Calculated properties

[harmonic transition-state theory on optB88-vdW//rev-vdW-DF2] bond-breaking step HCO* → CH* + O* on oxygen-precovered iridium (111), 7.8 O nm⁻², 1.03 nm² cell (remark: the same calculation in rev-vdW-DF2 missed its lab check on clean surfaces' barriers): log10 of the forward rate constant in s⁻¹ (200 °C) = -6.5, log10 of the forward rate constant in s⁻¹ (300 °C) = -3.1, log10 of the forward rate constant in s⁻¹ (400 °C) = -0.7, log10 of the backward rate constant in s⁻¹ (300 °C, per site at unit coverages) = 5.6
[harmonic transition-state theory on rev-vdW-DF2] CH3N(CH2)CH2C(CH2)O* fragmentation step giving CH2C(CH2)O* + CH3NCH2* on an Cu(111) slab (remark: this method missed its lab check on barriers): log10 of the forward rate constant in s⁻¹ (200 °C) = 2.4, log10 of the forward rate constant in s⁻¹ (300 °C) = 4.5, log10 of the forward rate constant in s⁻¹ (400 °C) = 5.9, log10 of the backward rate constant in s⁻¹ (300 °C, per site at unit coverages) = 2.2
[harmonic transition-state theory on rev-vdW-DF2] reaction N2H4* + F* → NH2NH* + HF* on the Mo(110) surface (remark: this method missed its lab check on barriers; a lower minimum lies just before the saddle): log10 of the forward rate constant in s⁻¹ (200 °C, per site at unit coverages) = 5.3, log10 of the forward rate constant in s⁻¹ (300 °C, per site at unit coverages) = 6.5, log10 of the forward rate constant in s⁻¹ (400 °C, per site at unit coverages) = 7.4
[harmonic transition-state theory on RPBE//rev-vdW-DF2] surface reaction (CH3)2NNH2(ads) → CH3N(CH2)NH2(ads) + H(ads) on the Mo/N-terminated (001) plane of β-Mo2N: log10 of the forward rate constant in s⁻¹ (200 °C) = 5.4, log10 of the forward rate constant in s⁻¹ (300 °C) = 6.6, log10 of the forward rate constant in s⁻¹ (400 °C) = 7.5, log10 of the backward rate constant in s⁻¹ (300 °C, per site at unit coverages) = 2.8, log10 of the reaction probability per collision from the gas (300 °C) = -7.5
[harmonic transition-state theory on r²SCAN+rVV10//rev-vdW-DF2] the reaction COOH* → CO2* + H* on Al/Ni-terminated NiAl(110) (remark: the same calculation in rev-vdW-DF2 missed its lab check on barriers): log10 of the forward rate constant in s⁻¹ (200 °C) = 4.4, log10 of the forward rate constant in s⁻¹ (300 °C) = 5.8, log10 of the forward rate constant in s⁻¹ (400 °C) = 6.8, log10 of the backward rate constant in s⁻¹ (300 °C, per site at unit coverages) = 0.6
[harmonic transition-state theory on r²SCAN+rVV10//rev-vdW-DF2] splitting of surface-bound Al(CH3CH(CH2)CH3)F into adsorbed Al(CH3CH(CH2)CH3) and one fluorine adatom on a RuAl(100) slab terminated by aluminum (remark: the same calculation in rev-vdW-DF2 missed its lab check on barriers): log10 of the forward rate constant in s⁻¹ (200 °C) = 1.6, log10 of the forward rate constant in s⁻¹ (300 °C) = 3.6, log10 of the forward rate constant in s⁻¹ (400 °C) = 5.0, log10 of the backward rate constant in s⁻¹ (300 °C, per site at unit coverages) = 10.8
[harmonic transition-state theory on r²SCAN+rVV10//rev-vdW-DF2] SiHOC(CH3)(CHC(CH3)(O))* → acac* + SiH* on Rh(211), acac: acetylacetonate (remark: the same calculation in rev-vdW-DF2 missed its lab check on barriers; a bond is so stretched that an adsorbate may be little more than its pieces; the slab's lower magnetic state isn't used): log10 of the forward rate constant in s⁻¹ (200 °C) = 7.2, log10 of the forward rate constant in s⁻¹ (300 °C) = 8.2, log10 of the forward rate constant in s⁻¹ (400 °C) = 8.9
[harmonic transition-state theory on RPBE//rev-vdW-DF2] the reaction cyclo[C(C(C)(CH3))CCC(CH2)CHCH]* → cyclo[C(C(C)(CH3))CCC(CH)CHCH]* + H* on Ru(0001): log10 of the forward rate constant in s⁻¹ (200 °C) = 5.0, log10 of the forward rate constant in s⁻¹ (300 °C) = 6.5, log10 of the forward rate constant in s⁻¹ (400 °C) = 7.5, log10 of the backward rate constant in s⁻¹ (300 °C, per site at unit coverages) = 9.2
[harmonic transition-state theory on rev-vdW-DF2] Ni(CH2CHCH2)2* dissociation to Ni(CH2CHCH2)* + CH2CHCH2* on NiSi2(111)-Si (remark: this method missed its lab check on barriers): log10 of the forward rate constant in s⁻¹ (200 °C) = 11.3, log10 of the forward rate constant in s⁻¹ (300 °C) = 11.7, log10 of the forward rate constant in s⁻¹ (400 °C) = 11.9, log10 of the backward rate constant in s⁻¹ (300 °C, per site at unit coverages) = 7.7, log10 of the reaction probability per collision from the gas (300 °C) = 0.0
[harmonic transition-state theory on rev-vdW-DF2] reaction CH3C(O)NCH* + O* → CH3C(O)NC* + OH* on the Co(0001) surface (remark: this method missed its lab check on barriers; a lower path, on which other bonds change too, may exist): log10 of the forward rate constant in s⁻¹ (200 °C, per site at unit coverages) = -0.3, log10 of the forward rate constant in s⁻¹ (300 °C, per site at unit coverages) = 2.1, log10 of the forward rate constant in s⁻¹ (400 °C, per site at unit coverages) = 3.8, log10 of the backward rate constant in s⁻¹ (300 °C, per site at unit coverages) = 1.4
[harmonic transition-state theory on rev-vdW-DF2] reaction chain-C6* → 2 CCC* on Al-terminated γ-TiAl(110), chain-C6: a chain of bare carbon atoms (remark: this method missed its lab check on barriers): log10 of the forward rate constant in s⁻¹ (200 °C) = -0.7, log10 of the forward rate constant in s⁻¹ (300 °C) = 1.8, log10 of the forward rate constant in s⁻¹ (400 °C) = 3.6, log10 of the backward rate constant in s⁻¹ (300 °C, per site at unit coverages) = -3.5
[harmonic transition-state theory on r²SCAN+rVV10//rev-vdW-DF2] dissociation of adsorbed Nb(N(CH3)2)3 into adsorbed Nb(N(CH3)2)2 and N(CH3)2 on Si-terminated NbSi2(10-12) (remark: the same calculation in rev-vdW-DF2 missed its lab check on barriers; the surface itself rearranges; the barrier may be too low, as DFT didn't follow the whole path): log10 of the forward rate constant in s⁻¹ (200 °C) = 3.0, log10 of the forward rate constant in s⁻¹ (300 °C) = 4.7, log10 of the forward rate constant in s⁻¹ (400 °C) = 6.0, log10 of the backward rate constant in s⁻¹ (300 °C, per site at unit coverages) = 1.2
[harmonic transition-state theory on optB88-vdW//rev-vdW-DF2] dissociation of adsorbed CH3CHCH3 into CH3CCH3* and H* on Si-terminated C54 TiSi2(111) (remark: the same calculation in rev-vdW-DF2 missed its lab check on barriers): log10 of the forward rate constant in s⁻¹ (200 °C) = 4.0, log10 of the forward rate constant in s⁻¹ (300 °C) = 5.5, log10 of the forward rate constant in s⁻¹ (400 °C) = 6.6, log10 of the backward rate constant in s⁻¹ (300 °C, per site at unit coverages) = 10.0
[harmonic transition-state theory on optB88-vdW//rev-vdW-DF2] elementary step CH3N(CH2)CH2CH2N(CH3)CH3* → CH3N(CH)CH2CH2N(CH3)CH3* + H* at the Al/Co-terminated (110) surface of CoAl (remark: the same calculation in rev-vdW-DF2 missed its lab check on barriers): log10 of the forward rate constant in s⁻¹ (200 °C) = 11.1, log10 of the forward rate constant in s⁻¹ (300 °C) = 11.5, log10 of the forward rate constant in s⁻¹ (400 °C) = 11.8, log10 of the backward rate constant in s⁻¹ (300 °C, per site at unit coverages) = 6.2
[harmonic transition-state theory on r²SCAN+rVV10//rev-vdW-DF2] reaction Ti(N(CH3)2)2N* → Ti(N(CH3)2)N* + N(CH3)2* on N/Ti-terminated TiN(100) (remark: the same calculation in rev-vdW-DF2 missed its lab check on barriers): log10 of the forward rate constant in s⁻¹ (200 °C) = -7.9, log10 of the forward rate constant in s⁻¹ (300 °C) = -4.3, log10 of the forward rate constant in s⁻¹ (400 °C) = -1.7, log10 of the backward rate constant in s⁻¹ (300 °C, per site at unit coverages) = 8.2
[harmonic transition-state theory on optB88-vdW//rev-vdW-DF2] H loss from CH2CH* to give CH2C* and H* on the Si-terminated (10-11) facet of hexagonal-phase MoSi2 (remark: the same calculation in rev-vdW-DF2 missed its lab check on barriers): log10 of the forward rate constant in s⁻¹ (200 °C) = 2.1, log10 of the forward rate constant in s⁻¹ (300 °C) = 4.0, log10 of the forward rate constant in s⁻¹ (400 °C) = 5.4, log10 of the backward rate constant in s⁻¹ (300 °C, per site at unit coverages) = 3.0